Calculated properties

Within DFT-r2SCAN, Ir3MgLa2As4 (space group P-4m2, #115) is found to have an incompressibility of 129 GPa.